* Ga₂O₃ in the amorphous state, O vacancy holding one H (charge 0; with one electron trapped on metals): LAK on r2SCAN geometries (remark: not checked against measurements; a learned potential made the glass; such forms are almost never the stable ones; some sites may ionize in a larger cell) square root of the second central moment of the full In, Ga and H EPR hyperfine pattern (mean over 33 sites) 125.4 mT, rms width of the whole ESR spectrum from In, Ga and H hyperfine splittings (smallest of 33 sites) 40.8 mT, maximum standard deviation of the full EPR spectrum due to In, Ga and H hyperfine coupling among 33 sites 207.8 mT, spread in overall ESR rms width from combined In, Ga and H hfs (1σ over 33 sites) 45.8 mT